Task: estimate the r2SCAN (VASP, relaxed) result for the Al-doped a-Ti0.50Si0.50/Si contact (wide-cell sample 3, dopant on Si site 3 in plane 4, with 4 Si neighbors).
Answer: E_seg relative to the bulk -0.88 eV, electron barrier height shift 0.246 eV and change in volume relative to the undoped structure 1.64 Å³

Task: estimate the r2SCAN (our DFT code, on VASP's structure) result for the As_Si defect at film site 11 of Si/a-Ti0.62Si0.38 interface sample 2 (coordination environment: 6 Ti, 2 Si).
Answer: E_seg relative to the bulk -0.64 eV and electron barrier height shift -0.01 eV

Task: estimate the r2SCAN (VASP, unrelaxed) result for interstitial P in the amorphous film of an a-Ti0.50Si0.50/Si contact (site 3, 1 Ti and 4 Si neighbors, sample 6).
Answer: E_seg relative to the bulk 2.06 eV and electron barrier height shift -0.01 eV

Q: What does HSE06+SOC give for the Al_Si defect at film site 1 of Si/a-Mo0.33Si0.67 interface sample 3 (coordination environment: 2 Mo, 2 Si)?
A: The E_seg relative to the bulk is -1.67 eV and the electron barrier height shift is -0.102 eV.

Task: estimate the r2SCAN (VASP, unrelaxed, k points: 4) result for substitutional B on Si site 2 (1 Ti and 4 Si neighbors) in layer 2 of the a-Ti0.50Si0.50/Si interface (sample 26).
Answer: E_seg relative to the bulk -0.94 eV and electron barrier height shift 0.160 eV

Q: What does HSE06+SOC give for substitutional As on Si site 2 (2 Mo and 3 Si neighbors) in layer 1 of the a-Mo0.33Si0.67/Si interface (sample 1)?
A: The E_seg relative to the bulk is -0.59 eV and the electron barrier height shift is 0.018 eV.

Q: What does HSE06+SOC give for Sb in a void of the film (site 1, with 1 Ti and 8 Si as neighbours) at a contact of amorphous Ti0.50Si0.50 on Si, sample 1?
A: The E_seg relative to the bulk is -0.51 eV and the electron barrier height shift is 0.008 eV.

Q: What does HSE06+SOC give for B_Ge on the film side of the a-Ti0.33(Si,Ge)0.67/Si0.5Ge0.5 contact (sample 4, site 5, neighbors: 3 Ti + 2 Ge + 1 Si)?
A: The E_seg relative to the bulk is 0.01 eV and the electron barrier height shift is 0.028 eV.

Task: estimate the r2SCAN (VASP, unrelaxed) result for the As-on-Ge substitutional defect with 1 Ti and 3 Ge neighbours in the amorphous Ti0.50(Si,Ge)0.50 overlayer on Si0.5Ge0.5 (contact sample 11, site 3).
Answer: E_seg relative to the bulk -1.07 eV and electron barrier height shift -0.096 eV

Task: estimate the HSE06+SOC result for Al substituting for Si in the film (site 1, 2 Ge and 2 Si neighbors) of the amorphous Ti0.50(Si,Ge)0.50/Si0.5Ge0.5 contact (sample 11).
Answer: E_seg relative to the bulk -0.87 eV and electron barrier height shift 0.146 eV

Task: estimate the r2SCAN (VASP, relaxed, force limit: 0.01, k points: 4, spin orbit: False) result for Sb for Ge in plane 3 (site 4, with 1 Ti, 1 Ge and 3 Si as neighbours) at a contact of amorphous Ti0.33(Si,Ge)0.67 on Si0.5Ge0.5, sample 4.
Answer: E_seg relative to the bulk -0.33 eV, electron barrier height shift -0.349 eV and change in volume relative to the undoped structure 6.09 Å³

Task: estimate the r2SCAN (VASP, unrelaxed, k points: 4) result for Ga_Si at the a-Ni0.50Si0.50/Si contact (plane 3, site 3, 4 Si neighbours, sample 4).
Answer: E_seg relative to the bulk -0.21 eV and electron barrier height shift 0.264 eV

Task: estimate the r2SCAN (VASP, unrelaxed) result for the P-for-Si substitution in layer 3 of a-Ti0.62(Si,Ge)0.38/Si0.5Ge0.5 interface sample 2 (site 1, NN: 1 Ge + 3 Si).
Answer: E_seg relative to the bulk -0.56 eV and electron barrier height shift -0.534 eV

Task: estimate the r2SCAN (our DFT code, on VASP's structure, k points: 4, spin orbit: False) result for the Sn-for-Si substitution in layer 4 of a-Ti0.50(Si,Ge)0.50/Si0.5Ge0.5 interface sample 13 (site 1, NN: 2 Ge + 2 Si).
Answer: E_seg relative to the bulk -0.03 eV and electron barrier height shift -0.05 eV

Q: What does r2SCAN (VASP, relaxed) give for the C_Si defect at film site 11 of Si/a-Ti0.50Si0.50 interface sample 7 (coordination environment: 7 Ti, 2 Si)?
A: The E_seg relative to the bulk is -0.53 eV, the electron barrier height shift is 0.05 eV and the change in volume relative to the undoped structure is -1.08 Å³.

Q: What does r2SCAN (our DFT code, unrelaxed) give for Al_Si at the a-Ni0.50Si0.50/Si contact (plane 2, site 3, 4 Si neighbours, sample 4)?
A: The E_seg relative to the bulk is -0.08 eV and the electron barrier height shift is 0.202 eV.